DFT results

* NH$_2$- and NH-covered beta-phase Si$_3$N$_4$(0001) (6.0 and 6.0 per nm², respectively), N atom (in C6H18N3Zr; bonded to 2 H and Zr; accepting an H bond from N) of the adsorbed product of the step N-Zr(NEtMe)3* + NH3 → N-Zr(NH2)(NEtMe)2* + HNEtMe (earlier: Zr(NEtMe)4 binds at N-H and loses NEtMe as HNEtMe), surface coverage 0.67 nm⁻²: r2SCAN ΔSCF on r2SCAN+rVV10 geometries (remark: not checked against measurements; the product may have lower forms) N 1s binding energy shift relative to N bonded to 3 H in gas-phase NH$_3$ -4.41 eV, initial-state term of ΔE$_B$(N 1s) relative to N attached to 3 H in NH$_3$ gas -1.66 eV, final-state component ΔE$_{final}$ of the N 1s shift from N bonded to 3 H in NH$_3$ gas -2.75 eV
* SiO$_2$/Si$_3$N$_4$, N atom (bonded to 3 Si at 1.66 to 1.84 Å; 2.8 Å from the defect's centre; 0.9 Å into the amorphous Si3N4 from the interface) at an O vacancy (charge -2; 0.4 Å into the amorphous SiO2 from the interface) in a stack: HSE06 ΔSCF (remark: atoms' shifts narrowly missed their lab check; one small model of the interface; the carrier is trapped on other atoms nearby) N 1s core-level shift relative to the same atom in the defect-free structure -2.73 eV
* hydroxylated wz-ZnO(0001) (5.6 μ-OH nm⁻²), N atom (in C8H24N4Ta; bonded to 2 C and Ta; N-C 1.45 Å, N-Ta 2.03 Å) of the adsorbed product of the step O-H* + Ta(NMe2)5 → O-Ta(NMe2)4* + HNMe2, surface coverage 0.92 nm⁻²: PBEsol ΔSCF on r2SCAN+rVV10 geometries (remark: not checked against measurements; the slab has an unscreened polarization field; the product may have lower forms) nitrogen 1s core-level binding-energy shift relative to N bonded to 2 C and Ta in gaseous Ta[N(CH3)2]5, mean of 5 atoms of this kind -2.09 eV
* Ge(100)-(2×1), with one OH and one H on each dimer, and every OH on the same side of the row, N atom (in N2, which has no bond to the surface; bonded to N; accepting an H bond from O; one of 2 alike) of reacted N2O (split into N2 (with no bond to the surface) and O (on Ge)), coverage 0.78 per nm²: r2SCAN ΔSCF on r2SCAN+rVV10 geometries (remark: not checked against measurements; other products may be lower; less sure, as electrons probably drifted into a level that the hole pulls down; a charge-transfer final state, so the main line may lie higher) N 1s binding energy shift relative to N bonded to N in gas-phase N$_2$O -2.37 eV, ΔBE_final-state(N 1s) relative to N bonded to N in N$_2$O(g) -2.72 eV
* monoclinic HfO$_2$(010) slab contacted on both sides by TiN(001), N atom (bonded to 4 Ti at 1.97 to 2.23 Å and 1 La at 2.36 Å; bonded to the added La; in the electrode's outer plane) at La on Ti's site (1.0 Å outside the electrode's outer plane) in a stack: PBEsol ΔSCF on r2SCAN geometries (remark: atoms' shifts narrowly missed their lab check; one small model of the interface; the stack has a lower, rebuilt form; includes a wider rearrangement of the stack) N 1s core-level shift relative to the same atom in the defect-free structure -0.41 eV, initial-state contribution to the N 1s core-level shift relative to the same atom without the defect -0.46 eV, final-state relaxation contribution to the N 1s BE shift vs. the same atom with no defect 0.05 eV
* GaN/Si$_3$N$_4$ heterostructure formed on the polar surfaces of GaN, N atom (bonded to 1 H at 1.02 Å and 2 Si at 1.72 to 1.75 Å; 2.5 Å from the defect's centre; 2.6 Å into the amorphous Si3N4 from the interface at the Ga face (0001) of GaN) at an N dangling bond (backed by two Si and one Ga) (charge 0; spin moment 1 μB; 1.1 Å into the amorphous Si3N4 from the interface at the Ga face (0001) of GaN) in a stack: HSE06 ΔSCF (remark: atoms' shifts narrowly missed their lab check; one small model of the interface; the mean of any spin-split line; includes this model's interface dipole) N 1s binding energy shift referenced to the average in the interior of defect-free GaN 0.35 eV
* clean α-quartz SiO$_2$(0001), reconstructed with Si–O–Si bridges, N atom (in C3H8N; bonded to 2 C, and to 2 Si of the surface) of the adsorbed product of the step Hf(NEtMe)4 → Hf(NEtMe)3* + NEtMe*, surface coverage 0.70 nm⁻²: HSE06 ΔSCF on r2SCAN+rVV10 geometries (remark: not checked against measurements; the product may have lower forms) binding-energy offset of the N 1s photoemission line from that of N bonded to one Hf and 2 C in Hf(NMeEt)4 gas 3.57 eV
* 4H-CSi, ($\mathrm{Ti_{Si}}$–$\mathrm{N_{i}}$) defect complex, 4H polytype, charge -1, on the Si site with 4 C at 1.88 to 1.89 Å and the C site with 4 Si at 1.88 to 1.90 Å, atom: N with 1 C at 1.38 Å, 1 Si at 1.63 Å and 1 Ti at 1.83 Å, part of the defect: PBEsol ΔSCF on r2SCAN geometries (remark: such values missed their lab check) N 1s core-level binding energy shift relative to substitutional N on the C site in charge state +1 -2.99 eV